Si₃₆O₇₅H₆ model of amorphous SiO₂ with a 1:6 OH-to-Si ratio, one Ne atom, in a ring of 13 Si and 13 O atoms at the bottleneck of a single cell, with a closest contact of 2.26 Å (Ne–H), centered 1.86 Å from the nearest atom in the unperturbed amorphous structure by r2SCAN+rVV10 (remark: not checked against measurements; the glass is a bond-switching model; the top is approximate, as no saddle converged) → barrier to permeation (highest point of the easiest path through the glass, relative to the free gas) 0.29 eV, barrier to diffusion (highest point of the easiest path through the glass, relative to the lowest site) 0.46 eV, zero-point correction to the barrier to permeation 0.03 eV
a-In–Ga–Zn–O with cation ratio In:Ga:Zn = 3:1:1, In atom (neighbours O at 2.05, 2.12, 2.18 and 2.19 Å; H at 1.72 Å; nearest metal In at 3.02 Å; 1.72 Å from the defect) at an O vacancy holding one H (charge 0; as H on metal; the missing O was bonded to 3 In and 1 Ga; nearest metals Ga at 1.6 Å, In at 2.3 Å, In at 2.5 Å, In at 3.6 Å and Ga at 3.8 Å) by HSE06 on r2SCAN geometries (remark: a learned potential made the glass; it may ionize in a larger cell; this form is never the stable one in HSE06) → net s spin on the atom (in its PAW sphere) -0.004 electrons, net p spin on the atom (in its PAW sphere) 0.003 electrons, net d spin on the atom (in its PAW sphere) 0.008 electrons
methylated a-SiO₂ (SiOCH model) with 2.8 Si-CH₃ and 1.4 OH per nm², (ethylcyclopentadienyl)(pyrrolyl)ruthenium adsorbed, in-plane cell area 1.45 nm² by rev-vdW-DF2//r2SCAN+rVV10 (remark: not checked against measurements; one patch of a glass that a learned potential made; the slab may have a lower form) → molecular adsorption energy (negative if bound) -1.01 eV
gas-phase ion-pair formation e⁻ + IrCp(C4H6) → Ir(C4H6)⁺ + Cp⁻ + e⁻, ligand: butadiene by r2SCAN-D4//ωB97X-D3(BJ) (remark: not checked against measurements) → thermochemical threshold energy at 0 K 9.95 eV
4H-SiC (P6₃mc), O_C-O_C pair, ground-state configuration in each charge state by HSE06 hybrid DFT (remark: not checked against measurements) → transition level above valence band (0/-1) 3.09 eV, pressure coefficient of the transition level's height above the valence band (0/-1) -1 meV/GPa, pressure coefficient of the transition level's depth below the conduction band (0/-1) 3 meV/GPa
GaAs, Sn_Ga defect, q = +1, n_def = 1 × 10²⁰ cm⁻³, no scattering by free carriers by PBEsol (partly with r2SCAN force constants) + T-matrix and Boltzmann transport (remark: the same calculation in r2SCAN missed its lab check on dopants that give free carriers; the defect's scattering is probably a little low) → lattice thermal conductivity at 200 K 44.6 W/(m K), lattice thermal conductivity at 400 K 22.0 W/(m K), lattice thermal conductivity at 600 K 14.2 W/(m K)
amorphous oxide of Ga and Zn in the atomic ratio 1:5, O atom (bonded to 1 Ga and 3 Zn; 3.64 Å from the defect) at interstitial H (charge -1; as H on metal; nearest metals Zn at 1.7 Å, Zn at 2.0 Å, Zn at 2.2 Å, Zn at 3.0 Å and Ga at 3.2 Å) by r2SCAN meta-GGA (remark: not checked against measurements; a learned potential made the glass; usually not the lowest form at this charge; without the cell's charged background, about 0.2 eV higher per unit of positive charge; with the core hole its sign may differ) → initial-state O 1s binding-energy shift (relative to its element's mean in the defect-free film) 0.22 eV, initial-state O 1s binding-energy shift (relative to the same atom without the defect) -0.14 eV
amorphous form of Ga₂O₃, O atom (bonded to 3 Ga at 1.86 to 1.92 Å), defect-free, melt-quenched sample 1 by HSE06 on r2SCAN geometries (remark: such values missed their lab check; a learned potential made the glass) → quadrupole coupling C_Q of ¹⁷O 4.94 MHz
N adsorbed on free-standing single-layer InSe by r2SCAN+rVV10 (remark: the same atoms are lower as another defect; not checked against measurements) → binding energy of the free neutral atom to the sheet (positive if bound) 1.12 eV
beta-Si3N4 (P63/m), Mg on Si's site next to a vacancy of N, on the N site with 3 Si neighbours at a mean 1.73 Å, net spin 0 μB at charge +1 and 1 μB at charge 0 by HISS (remark: one charge is never the lowest (negative U); such values missed their lab check) → emission width at 0 K (electron capture at charge +1) 0.64 eV
splitting of a free TeBr₂ molecule into neutral TeBr and Br fragments by r2SCAN-D4//ωB97X-D3(BJ) (remark: not checked against measurements) → bond dissociation energy at 0 K 2.09 eV
an isolated pair of neutral Na and Ta atoms, lowest electronic state found, classical scattering by the repulsive part of the potential, by centre-of-mass energy by scalar-relativistic MP2 (remark: not checked against measurements; less sure, as one determinant describes the pair poorly) → momentum-transfer cross section (at 100 eV) 3.58 Å², momentum-transfer cross section (at 300 eV) 2.07 Å², momentum-transfer cross section (at 1000 eV) 1.07 Å², momentum-transfer cross section (at 3000 eV) 0.540 Å²